Computed values

| crystal | space group | method | volume-normalized absorption cross section of a small nanosphere in water (400–700 nm) [μm²/μm³] | volume-normalized absorption cross section of a small nanosphere in water (700–1350 nm) [μm²/μm³] |
|---|---|---|---|---|
| V4Mo2Cr3 | P-3m1, trigonal | r²SCAN | 8.8 | 3.5 |
| PdRuO4 | Cmmm, orthorhombic | r²SCAN | 16 | 5.2 |
| Cr6AlSi | Pm-3 | r²SCAN | 9.1 | 3.4 |
| PtAu5Zn6 | Immm, orthorhombic | r²SCAN | 22 | 1.1 |